[r²SCAN+U] PuIn2CsBr6 (P1): sizes of spin moments (with spin-orbit coupling, Pu) = 4.65 μB, net spin moment (with spin-orbit coupling) = 4.86 μB per formula unit
[DFT-r2SCAN] NiPt7Cu4 (P-3m1): states at Fermi level with spin-orbit coupling = 0.61 per eV per atom, cohesive energy with spin-orbit coupling = 4.81 eV/atom
[r²SCAN+rVV10 shifted to the HSE06 gap] Rb3Ac3NpSe8 (R-3m): refractive index at long wavelengths = 2.11, electronic permittivity = 4.45, refractive index at 589 nm = 2.22, birefringence at long wavelengths = 0.139, birefringence at 589 nm = 0.182, onset of direct absorption at 1 per μm = 2.69 eV
[r²SCAN+rVV10] C14H17N5OS2Zn (P-1): nearest neighbours (C–H) = 1.08 Å, nearest neighbours (C–N) = 1.18 Å, nearest neighbours (C–O) = 1.42 Å, nearest neighbours (C–S) = 1.61 Å, nearest neighbours (Zn–N) = 1.93 Å